Compound	Space group	Functional	Volume [Å^3/atom]
orthorhombic In2SnSe (indium tin selenide)	Pmn21, #31	MACE-MPA-0 (machine-learned potential)	34.0